Computed values

Ga2CdZr (space group P4/mmm, tetragonal), external pressure of 1.5 GPa; r²SCAN; density of states within about 0.2 eV of the Fermi energy: 0.276 states/eV per atom; mean magnitude of the group velocity on the Fermi surface: 8.037 10⁵ m/s
La3Sb2Se (space group P-3m1, trigonal); r²SCAN; density of states within about 0.2 eV of the Fermi energy: 0.361 states/eV per atom; direction-averaged Drude plasma frequency: 3.090 eV; unscreened plasma energy in the basal plane: 3.275 eV; unscreened plasma frequency along c: 2.682 eV; direction-averaged ρλ: 30.52 10⁻¹⁶ Ω m²; ρλ figure of merit for basal-plane transport: 27.39 10⁻¹⁶ Ω m²
WHf4 (space group I4/m, tetragonal); LDA (VWN); density of states within about 0.2 eV of the Fermi energy: 1.238 states/eV per atom
Mo2W3Nb4 (space group P-3m1, trigonal); HISS; density of states within about 0.2 eV of the Fermi energy: 0.478 states/eV per atom
GaV4Si (space group P4/mmm, tetragonal); HSE; density of states within about 0.2 eV of the Fermi energy: 0.389 states/eV per atom; isotropic shear modulus μ (Hill approximation): 95.03 GPa; Hill Young's modulus E_H: 245.3 GPa; elastic constant C11: 289.5 GPa; elastic constant C12: 175.4 GPa; elastic constant C13: 122.0 GPa
W2NbB2 (space group P4/mbm); r²SCAN; density of states within about 0.2 eV of the Fermi energy: 0.468 states/eV per atom
In2Au (space group Fm-3m, cubic), biaxially strained by -0.5% in the (110) plane; AM05; density of states within about 0.2 eV of the Fermi energy: 0.348 states/eV per atom; mean magnitude of the group velocity on the Fermi surface: 11.46 10⁵ m/s
Hf3CN2 (space group Immm, orthorhombic), cell parameters taken from Hf3BN2; optB88-vdW; density of states within about 0.2 eV of the Fermi energy: 0.265 states/eV per atom
LiCa2SrBa (space group P4/mmm, tetragonal), cell parameters taken from BaSrCa2Cu; HSE12; density of states within about 0.2 eV of the Fermi energy: 0.958 states/eV per atom
Mo3TaTi2 (space group Cmmm, orthorhombic), +2% uniaxial deformation along [100], cell otherwise fixed; r²SCAN+SOC; density of states within about 0.2 eV of the Fermi energy: 1.478 states/eV per atom; strain energy: 4.788 meV per atom; uniaxial stress σ (positive in tension): 4.858 GPa
InCuNi2 (space group I-4m2, tetragonal); LDA (VWN); density of states within about 0.2 eV of the Fermi energy: 0.577 states/eV per atom; mean magnitude of the group velocity on the Fermi surface: 4.955 10⁵ m/s
NiLa2Sb (space group Amm2, orthorhombic); GGA-PBEsol; density of states within about 0.2 eV of the Fermi energy: 1.032 states/eV per atom; mean magnitude of the group velocity on the Fermi surface: 1.991 10⁵ m/s; isotropic shear modulus μ (Hill approximation): 24.07 GPa; Hill Young's modulus E_H: 63.70 GPa; Poisson's ratio (Hill): 0.323; polycrystalline longitudinal sound velocity: 3.572 km/s
SnRu3Sc2 (space group P-3m1, trigonal); rev-vdW-DF2; density of states within about 0.2 eV of the Fermi energy: 0.764 states/eV per atom
Zr3Ag (space group I4/mmm, tetragonal); MS-B86bl; density of states within about 0.2 eV of the Fermi energy: 1.184 states/eV per atom; mean magnitude of the group velocity on the Fermi surface: 2.822 10⁵ m/s
Zn6AuPd2 (space group P-62m, hexagonal); r²SCAN; density of states within about 0.2 eV of the Fermi energy: 0.281 states/eV per atom
Tl7Sn3 (space group C2/m); GGA-PBEsol; density of states within about 0.2 eV of the Fermi energy: 0.421 states/eV per atom
InLa5 (space group P4/mmm, tetragonal); PBEsol+SOC; density of states within about 0.2 eV of the Fermi energy: 1.386 states/eV per atom
AuCuPd2V6 (space group Amm2, orthorhombic), -2% strain applied along the [001] axis; optB86b-vdW; density of states within about 0.2 eV of the Fermi energy: 0.879 states/eV per atom
Al4Zn3Sr2Si (space group P-4m2, tetragonal); GGA-PBEsol; density of states within about 0.2 eV of the Fermi energy: 0.298 states/eV per atom
CuV2Si (space group P4/mmm, tetragonal); HSE; density of states within about 0.2 eV of the Fermi energy: 0.328 states/eV per atom; isotropic shear modulus μ (Hill approximation): 58.31 GPa; Hill Young's modulus E_H: 159.2 GPa; elastic constant C11: 225.2 GPa; elastic constant C12: 220.3 GPa; elastic constant C13: 135.4 GPa
HfCo2Si2 (space group I4/mmm, tetragonal), biaxially strained by +2% in the (110) plane; WC; density of states within about 0.2 eV of the Fermi energy: 0.507 states/eV per atom
InZrHf (space group I4mm, tetragonal); r²SCAN+SOC; density of states within about 0.2 eV of the Fermi energy: 0.928 states/eV per atom; mean magnitude of the group velocity on the Fermi surface: 3.774 10⁵ m/s
H-phase AlTi2N; LDA; density of states within about 0.2 eV of the Fermi energy: 0.456 states/eV per atom
Ga3NiLa4 (space group Pmm2, orthorhombic); GGA-PBEsol; density of states within about 0.2 eV of the Fermi energy: 0.990 states/eV per atom
La2CdSi2 (space group Immm); GGA-PBEsol; density of states within about 0.2 eV of the Fermi energy: 0.912 states/eV per atom; isotropic shear modulus μ (Hill approximation): 34.93 GPa; Hill Young's modulus E_H: 89.50 GPa; direction-averaged Drude plasma frequency: 3.309 eV; direction-averaged ρλ: 15.29 10⁻¹⁶ Ω m²; Poisson's ratio (Hill): 0.281
Zr5Nb (space group C2/m); LDA; density of states within about 0.2 eV of the Fermi energy: 1.470 states/eV per atom
TaZrCo4Si4 (space group Cmmm, orthorhombic); rev-vdW-DF2; density of states within about 0.2 eV of the Fermi energy: 0.482 states/eV per atom
CoAl3 (space group Cmcm); GGA-PBEsol; density of states within about 0.2 eV of the Fermi energy: 0.455 states/eV per atom; isotropic shear modulus μ (Hill approximation): 61.48 GPa; Hill Young's modulus E_H: 159.0 GPa; Poisson's ratio (Hill): 0.293; polycrystalline longitudinal sound velocity: 6.987 km/s; transverse sound velocity v_t of the polycrystalline aggregate: 3.777 km/s
W3Fe5 (space group R32, rhombohedral); AM05; density of states within about 0.2 eV of the Fermi energy: 1.077 states/eV per atom; spin polarization around the Fermi energy: -16.77 %; maximum local spin moment: 1.609 Bohr magnetons
AgSr4As (space group P2/m, monoclinic), cell parameters taken from Ba4AgAs; optB88-vdW+U; density of states within about 0.2 eV of the Fermi energy: 0.764 states/eV per atom
NbSnS3Se (space group P3m1, trigonal); LDA; density of states within about 0.2 eV of the Fermi energy: 0.414 states/eV per atom
CuAuSc2 (space group Fm-3m, cubic); HSE; density of states within about 0.2 eV of the Fermi energy: 0.494 states/eV per atom; mean magnitude of the group velocity on the Fermi surface: 6.004 10⁵ m/s